Calculated properties

crystal; symmetry; system; theory; remark; result
4H-carborundum; P6_3mc; C(Si)–H(i), 4H polytype, charge +1, Cs symmetry, local vibrational mode: the 3rd highest of 6; r2SCAN; may lie within the host's longitudinal optical band; angle of the motion from the c axis (for the defect's C) 20 degrees
GaN (gallium mononitride); -; Be(Ga)–H(i), charge 0, C3v symmetry, local vibrational mode: the 3rd highest of 5, in a phonon gap; r2SCAN; -; angle of the motion from the c axis (for the defect's Be) 1 degrees
ZnO (zinc monoxide); -; O(i), charge 0, C1 but nearly Cs symmetry, local vibrational mode: the 4th highest of 4, in a phonon gap; r2SCAN; -; angle of the motion from the c axis (for the defect's O) 71 degrees
beta-trisilicon tetranitride; -; C(Si)–P(Si), charge +1, Cs symmetry, local vibrational mode: the highest of 5, mainly a stretch of N-C; r2SCAN; -; angle of the motion from the c axis (for the defect's C) 90 degrees